DFT results

HfTaC2 (P4/mmm)
functional: AM05
DOS near E_F (about ±0.4 eV): 0.243 states/eV per atom

InGaAl4P4As2 (C2), Ge substituting for As, 1 in 6
functional: DFT-r2SCAN
calculated widest DOS gap near the Fermi level E_F: 1.402 eV
calculated electronic gap between occupied and empty levels: 0.000 eV

Si2GeSn (R3m), (11-20) surface, 4.1 Å film, hydrogen-capped
functional: revPBE
remark: doubtful: it includes the strain energy of another functional's geometry
surface energy referenced to the bulk and molecular H2: 0.219 J m⁻²

2H-TaS2 (P63/mmc), sheet, 3 layers
functional: WC
DOS near E_F (about ±0.2 eV): 0.747 states/eV per atom

ordered Zr0.5Ti0.5N(11-20) surface (R-3m, No. 166), 9.3 Å thick film
functional: DFT-r2SCAN
mean distance to the closest neighbouring atom: 2.096 angstrom
distance between the top and bottom atomic planes of the slab: 7.699 angstrom
minimum nearest-neighbour distance: 1.986 angstrom

zircon-type BiVO4(110) surface, 10.5 Å thick film
functional: DFT-PBEsol
ionization potential: 7.69 eV

Ga4Al2As3P3 (P1, No. 1)
functional: DFT-r2SCAN
density: 4.186 g/cm3
mean distance to the closest neighbouring atom: 2.383 angstrom
cell parameter a: 6.790 angstrom
lattice parameter b: 6.791 angstrom
c-axis length: 7.557 angstrom
mean P–neighbor distance (4 nearest neighbors): 2.375 angstrom

CsCl-type CaHg (Pm-3m, No. 221)
functional: DFT-PBE
DOS near E_F (about ±0.4 eV): 0.586 states/eV per atom

ordered BiI0.75Br0.25 (Cm, No. 8), Pb on the Bi site (site 3 of 4), 1 of 12 replaced
functional: SevenNet-0 (machine-learned potential)
remark: doubtful: it includes the strain energy of another functional's geometry
substitution energy: -0.46 eV

MgHfZrO5 (Amm2, No. 38)
functional: DFT-PBEsol
remark: doubtful
harmonic mean of the directional hole effective masses: 1.066 m_e

Pb6SSe3Te2 (P3m1), In substituting for Pb (site 6 of 6), 1 in 18
functional: PBE0
remark: doubtful: the moment doesn't fit the electron count, so bands are partly filled on this k-mesh
calculated widest DOS gap near the Fermi level E_F: 0.491 eV
calculated electronic gap between occupied and empty levels: 0.000 eV
total spin magnetic moment of the cell: 0.500 Bohr magnetons
maximum site-projected spin moment: 0.141 Bohr magnetons

WAl5 (P6_322, No. 182), neutral Al vacancy (site 2 of 3), supercell size: 36 atoms, chemical potential limit: Al-rich
functional: DFT (LDA)
remark: doubtful: it includes the strain energy of another functional's geometry
energy of formation: 2.06 eV

GaAl2AsSb2 (Imm2), (010) surface, 6.4 Å film
functional: DFT-r2SCAN
conduction band minimum below the vacuum level: 4.80 eV

Fe2PCl (P4mm, No. 99), two-dimensional (2D) nanosheet, layer count 1
functional: DFT (LDA)
remark: doubtful
electron work function: 3.87 eV

MgGeP2 (I-42d)
functional: DFT-r2SCAN
cell parameter a: 5.759 angstrom
c-axis length: 10.61 angstrom

TaIrCo2 (P4/mmm), Ti substituting for Ta, 25% Ti
functional: DFT-PBE
DOS near E_F (about ±0.4 eV): 0.886 states/eV per atom

TaWN2 (P-6m2), O substituting for N, 25% O
functional: DFT (LDA)
DOS near E_F (about ±0.4 eV): 0.323 states/eV per atom

Si4C3Ge (Pmm2, No. 25), Ga on the Si site (next to 2 C), 1 of 16 replaced
functional: PET-MAD-S 1.6 (machine-learned potential)
substitution energy: -0.39 eV

TiFeB2(100) surface (Pmn2_1, No. 31), 6.0 Å thick film
functional: DFT-r2SCAN
remark: not the ground state; doubtful: it includes the strain energy of another functional's geometry
surface formation energy: 3.28 J m⁻²

BaCO3 (Pnma), (001) surface, 4.4 Å film
functional: PBE+D3
remark: doubtful: it includes the strain energy of another functional's geometry
surface formation energy: 0.61 J m⁻²

Au4Al5Zn3 (P-42m, No. 111), neutral Au antisite on the Zn site (next to 2 Al, 4 Au and 4 Zn), 24-atom simulation cell, with respect to the elemental phases
functional: DFT-r2SCAN
remark: doubtful: it includes the strain energy of another functional's geometry
energy of formation: 0.28 eV

stishovite (SiO2) (P4_2/mnm, No. 136), (110) facet, 6.0 Å thick film
functional: PBE+D3
ionization potential: 8.14 eV
measured: SiO2 (amorphous): ionisation energy = 9.4 eV

ordered Mg0.25Zn0.75O(010) surface (Cm, No. 8), 4.9 Å thick film
functional: DFT-PBE
ionization potential: 5.83 eV

Al3Co(111) surface (Pm-3m, No. 221), 10.8 Å thick film
functional: DFT-PBE
DOS near E_F (about ±0.2 eV): 0.464 states/eV per atom

Ni2Ga3 (P-3m1), (0001) surface, 4.9 Å film
functional: DFT-PBE
surface formation energy: 1.27 J m⁻²

Ga2AlAs3(100) surface (Imm2, No. 44), 8.0 Å thick film
functional: DFT-PBE
ionization potential: 5.09 eV

SnSi5C6 (P3m1, No. 156)
functional: DFT-PBE
cell parameter a: 3.184 angstrom
c-axis length: 15.67 angstrom

ScAlO3 (R32, No. 155)
functional: DFT-PBE
remark: doubtful
conduction-band effective mass: 1.88 m_e

TlInSe2(101) surface (I4/mcm, No. 140), 7.6 Å thick film
functional: DFT-PBEsol
conduction band minimum below the vacuum level: 3.66 eV

ordered W0.5Mo0.5Si2 (C2/m, No. 12), Fe on the Mo site, doped with 16.7% iron
functional: DFT-PBEsol
DOS near E_F (about ±0.4 eV): 0.153 states/eV per atom
spin polarization ratio near the Fermi energy: 3.12 %
total spin magnetic moment of the cell: 1.469 Bohr magnetons
maximum site-projected spin moment: 1.262 Bohr magnetons

NbAs2 (I4/mmm, No. 139), neutral Nb vacancy, 27 atoms/cell
functional: PBE+D3(BJ)
mean radial shift ⟨Δr⟩ of the defect's first neighbours (negative if inward): -0.003 angstrom
largest displacement of a host atom: 0.045 angstrom

WC-type NbN(11-20) surface (P-6m2, No. 187), 7.3 Å thick film
functional: PET-OMAD-S (machine-learned potential)
surface formation energy: 2.83 J m⁻²